Computed values

the reaction AlH2(Cp)* → AlH(Cp)* + H* on Al-terminated Ni2Al3(10-11) | harmonic transition-state theory on RPBE//rev-vdW-DF2 | log₁₀(k_−1/s⁻¹), reverse step, per site with θ = 1 for each reacting adsorbate, T = 300 °C: 8.8 | log₁₀ of the surface reaction probability per collision from the gas phase at 300 °C: 0.0
Si2H6* → SiH3SiH2* + H* on Ru(10-15) precovered with 5.9 Si/nm², cell cross-section 1.35 nm^2 | harmonic transition-state theory on optB88-vdW//rev-vdW-DF2 (remark: the same calculation in rev-vdW-DF2 missed its lab check on clean surfaces' barriers; an adsorbate has partly split) | log₁₀(k_−1/s⁻¹), reverse step, per site with θ = 1 for each reacting adsorbate, T = 300 °C: 5.0
decomposition of SiHCl3* to SiHCl2* + Cl* over Co/Si-terminated CoSi(100) in the presence of coadsorbed PF3 (4.3 nm⁻²), cell cross-section 1.17 nm^2 | harmonic transition-state theory on optB88-vdW//rev-vdW-DF2 (remark: the same calculation in rev-vdW-DF2 missed its lab check on clean surfaces' barriers; the saddle has no imaginary mode on a rigid slab; an earlier saddle may be higher) | log₁₀(k_−1/s⁻¹), reverse step, per site with θ = 1 for each reacting adsorbate, T = 300 °C: -3.3 | log10(sr) at 300 °C, with sr the reactive sticking coefficient without blocking by the layer: -10.7
the reaction H2* → 2 H* on Al-terminated Al3Ta(110) precovered with 15.8 Ta per nm², 1.4 nm² cell | harmonic transition-state theory on RPBE//rev-vdW-DF2 | log₁₀(k_−1/s⁻¹), reverse step, per site with θ = 1 for each reacting adsorbate, T = 300 °C: -3.3 | log₁₀ of the surface reaction probability per collision from the gas phase at 300 °C: -0.5